KAlTe₂ (P4₂/m, tetragonal), +3% biaxial (001) strain at constant perpendicular cell length by HSE06 hybrid DFT -> calculated energy band gap 2.82 eV
MgZnBiSbN4 (Pc), +2% biaxial strain in the (001) plane by PET-OMat-S (machine-learned potential) -> volume per atom 15.4 Å³/atom
MgTiTe2 (P63/mmc) by optB88-vdW -> ΔHf -0.67 eV atom⁻¹
FeRhNi4 (Amm2), +2% biaxial strain in the (001) plane, other dimensions held by DFT (PBEsol) -> average nearest-neighbor distance 2.505 angstrom, minimum first-shell coordination distance d_min of Fe 2.501 angstrom, longest center-to-vertex distance in the Fe coordination polyhedron 2.585 angstrom
FeCu₇ (I4/mmm, tetragonal), fixed FePd₇ cell by HSE06 hybrid DFT -> density of states within about 0.2 eV of the Fermi energy 0.225 states/eV per atom, spin polarization near the Fermi level 2.90 %, largest single-site spin moment (m_max) 3.658 Bohr magnetons
BaRhF6 (R-3m) by HSE06 hybrid DFT -> magnetic moment 0.12 μB per atom
Cr₃Al₂B₂ (Cmmm, orthorhombic), biaxial ε∥ = +1%, (001) plane by r2SCAN meta-GGA (remark: not the ground state) -> calculated energy band gap 0.00 eV
Fe₂Pd₅ (C2/c, monoclinic), uniaxial strain ∥ [010]: -2.4%, transverse dimensions constant by DFT (PBEsol) -> magnetic moment 1.12 μB per atom
PtNi7 (P-6m2), on the lattice of CoNi7 by HSE06 hybrid DFT -> magnetic moment 0.73 μB per atom
Ga₂SbAs (Imm2, orthorhombic) by DFT (PBEsol) (remark: doubtful: a label or description may not fit the structure that was computed) -> energy relative to the ordered Cmmm structure 14.87 meV per atom
LiCuSe (P63/mmc) by DFT-LDA -> hole effective mass (harmonic mean over directions) 0.170 m_0
AuIn2SnBi (P3m1) by r2SCAN meta-GGA -> ΔHf -0.04 eV atom⁻¹